Formula  Symmetry  Case  Method  Remark  Ionization energy [eV]
tetragonal Al$_{2}$GeSe  I$\bar{4}$2d, no. 122  (110) face, slab thickness = 8.1 Å  LDA  -  5.16
monoclinic GaBaLiP$_{2}$  C2/m, no. 12  (001) face, slab thickness = 8.3 Å  LDA  -  3.36
CuBSSe  Cc  (010) surface, 3.6 Å film  r2SCAN  -  5.70
orthorhombic AgScSe$_{2}$  P2$_{1}$2$_{1}$2$_{1}$, no. 19  (001) face, slab thickness = 19.6 Å  PBEsol  -  5.66
CaCuSb  P63/mmc  (11-20) surface, 8.8 Å film  HSE06  doubtful: this k-mesh is coarse for a metal  4.24
Hf2CN4  P-3m1  (11-20) surface, 8.8 Å film  mTASK  -  4.73
MnAs$_{2}$F$_{12}$  -  nanosheet  LDA+U  -  9.35
MgBi2O6  P42/mnm  (001) surface, 19.6 Å film  HISS+SOC  -  8.55
Hf$_{3}$S$_{3}$Se$_{2}$Te  -  nanosheet  SCAN+rVV10  -  5.76
cubic BaSiF$_{6}$ (barium hexafluorosilicate)  Fm$\bar{3}$m, no. 225  (001) face, slab thickness = 12.8 Å  TASK  -  8.71
trigonal HgCdSSe  P3m1, no. 156  (11$\bar{2}$0) face, slab thickness = 4.2 Å  HSEsol  -  6.27
Li2YO6I  R-3  (11-20) surface, 5.1 Å film  HSE06  -  7.16
As$_{2}$Se$_{3}$ (arsenic triselenide)  -  nanosheet  r2SCAN  -  5.50
monoclinic CuScSSe  C2/m, no. 12  (100) face, slab thickness = 12.4 Å  PBEsol  -  4.70
K3F2Br  Immm  (100) surface, 6.4 Å film  WC  -  4.24
AlLiP$_{2}$S$_{6}$  -  Te-for-P substitution in a sheet, 1 of 8 replaced  MS0  -  5.87